DFT results

## Nb4Mo5 (I4/mmm), V substituting for Nb, 1 in 12
r2SCAN+rVV10+SOC results
density of states within about 0.4 eV of the Fermi energy: 0.593 states/eV per atom

## YGa3Al2(10-10) surface (P-3m1, trigonal), 11.7 Å thick film
r2SCAN+SOC results
remark: doubtful: it includes the strain energy of another functional's geometry
surface formation energy: 1.0 J/m2

## SrCa2YPt (P4/mmm, tetragonal), neutral calcium on the yttrium site, vs. pure elements, 30 atoms/cell
DFT (r2SCAN) results
formation enthalpy: 0.0 eV

## CrTiZrN3 (I4mm)
HSE12 results
magnetization M: 0.5 μB per atom

## Sc3Ge2 (R-3)
hybrid DFT (HSE06) results
density of states within about 0.4 eV of the Fermi energy: 0.457 states/eV per atom

## Ta2Mo2S5Se3 (P3m1), Nb substituting for Ta (next to 3 S and 3 Se), 1 in 6
rVV10 results
density of states within about 0.4 eV of the Fermi energy: 0.395 states/eV per atom

## BaIrPdO6(11-20) surface (P312, trigonal), 7.8 Å thick film
hybrid DFT (HSE06) results
remark: doubtful: the run may have ended in a false, metastable or unconverged electronic or spin state
computed VBM–CBM gap: 0.8 eV

## La3Ir2 (R-3), Sr substituting for La (10-fold site), 11.1% Sr
r2SCAN+SOC results
density of states within about 0.4 eV of the Fermi energy: 0.672 states/eV per atom

## La2IrAg (R-3m, rhombohedral)
SG4 results
remark: doubtful
density of states within about 0.2 eV of the Fermi energy: 0.400 states/eV per atom

## MgCd2ZnS4 (I-4, tetragonal), neutral zinc on the cadmium site (site 2 of 2), vs. pure elements, 32 atoms/cell
vdW-DF-cx results
remark: doubtful: it includes the strain energy of another functional's geometry
formation enthalpy: -0.2 eV

## Y3Cu(110) surface (P4/mmm, tetragonal), 12.2 Å thick film
DFT (r2SCAN) results
density of states within about 0.2 eV of the Fermi energy: 1.526 states/eV per atom

## Cd5S2Se3 (I-4m2), neutral Cd interstitial, 30-atom cell, from the pure elements
PET-OMAD-S (machine-learned potential) results
formation enthalpy: 1.8 eV